First-principles data

Calculations on the reaction Si-O + NH3 → Si-NH2 + H-O of one molecule with one Si-O bond in a-SiO2 (normal density, bond-switching model) (at one 1.64 Å bond picked for a low product, with the attacked Si bonded to 4 O, and the leaving O to 2 Si at an angle of 143° to the bond, before the molecule comes) with r2SCAN+rVV10 (remark: the glass is a bond-switching model) yield a partial charge of the attacked silicon from Bader analysis of 3.26 e and an atoms-in-molecules (AIM) net charge of the leaving oxygen of -1.63 e.
Calculations on the reaction Si-H + HBr → Si-Br + H2 of one molecule with one Si-H bond in hydrogenated amorphous silicon nitride (a-SiN:H, 20 at.% H, Si44N62H26 supercell) (at one 1.48 Å bond picked as typical, with the attacked Si bonded to 1 H and 3 N, and the leaving H to 1 Si, before the molecule comes) with r2SCAN+rVV10 (remark: the glass is a bond-switching model) yield a partial charge of the attacked silicon from Bader analysis of 2.99 e and an atoms-in-molecules (AIM) net charge of the leaving hydrogen of -0.68 e.
Calculations on the reaction Si-O + H2 → Si-H + H-O of one molecule with one Si-O bond in phosphosilicate glass with one P to eight Si (modelled as Si32P4O74) (at one 1.63 Å bond picked for a low transition state, with the attacked Si bonded to 4 O, and the leaving O to 2 Si at an angle of 132° to the bond, before the molecule comes) with r2SCAN+rVV10 (remark: the glass is a bond-switching model) yield a partial charge of the attacked silicon from Bader analysis of 3.26 e and an atoms-in-molecules (AIM) net charge of the leaving oxygen of -1.62 e.
With r2SCAN+rVV10, we obtain for the reaction Si-CH3 + HCl → Si-Cl + CH4 of one molecule with one Si-CH3 bond in p-OSG (SiCOH) with 2 CH3 per 3 Si (cell composition Si27C18O45H54) (at one 1.84 Å bond picked for a low transition state, with the attacked Si bonded to O at 1.61, O at 1.63, O at 1.63 and C at 1.84 Å, and the leaving C to 3 H and 1 Si at angles of 111°, 111° and 112° to the bond, at the transition state) (remark: the glass is a bond-switching model) a partial charge of the attacked silicon from Bader analysis of 3.16 e, an atoms-in-molecules (AIM) net charge of the leaving carbon of -0.41 e, a Bader charge of the chlorine from the molecule of -0.71 e and an AIM charge on the hydrogen atom being transferred of 0.11 e.
With r2SCAN+rVV10, we obtain for the reaction Si-O + HCl → Si-Cl + H-O of one molecule with one Si-O bond in amorphous organosilica (SiCOH) with a quarter of its siloxane linkages replaced by Si-CH2-Si (represented by Si32C16O48H32) (at one 1.63 Å bond picked for a low transition state, with the attacked Si bonded to 3 O and 1 C, and the leaving O to 2 Si at an angle of 130° to the bond, before the molecule comes) (remark: the glass is a bond-switching model) a partial charge of the attacked silicon from Bader analysis of 3.15 e and an atoms-in-molecules (AIM) net charge of the leaving oxygen of -1.63 e.
With r2SCAN+rVV10, we obtain for the reaction Si-OH + H2O → Si-OH + H2O of one molecule with one Si-OH bond in amorphous SiO2 with one OH group per six Si atoms (Si36O75H6 model) (at one 1.61 Å bond picked for a low transition state, with the attacked Si bonded to 4 O, and the leaving O to 1 H and 1 Si at an angle of 120° to the bond, in the product) (remark: the glass is a bond-switching model) a partial charge of the attacked silicon from Bader analysis of 3.26 e and a Bader charge of the oxygen from the molecule of -1.45 e.
Calculations on the reaction Si-CH3 + HCl → Si-Cl + CH4 of one molecule with one Si-CH3 bond in amorphous organosilicate dielectric (SiCOH) averaging 0.33 methyl groups per silicon atom (simulated as Si30C10O55H30) (at one 1.84 Å bond picked for a low product, with the attacked Si bonded to 3 O and 1 C, and the leaving C to 3 H and 1 Si at angles of 111°, 111° and 111° to the bond, before the molecule comes) with r2SCAN+rVV10 (remark: the glass is a bond-switching model) yield a partial charge of the attacked silicon from Bader analysis of 3.16 e and an atoms-in-molecules (AIM) net charge of the leaving carbon of -0.76 e.
With r2SCAN+rVV10, we obtain for the reaction Si-H + HF → Si-F + H2 of one molecule with one Si-H bond in H12Si108 model of a-Si:H with 10% H (at one 1.49 Å bond picked as typical, with the attacked Si bonded to 2 H and 2 Si, and the leaving H to 1 Si, in the product) (remark: a learned potential made the glass) a partial charge of the attacked silicon from Bader analysis of 1.34 e and a Bader charge of the fluorine from the molecule of -0.88 e.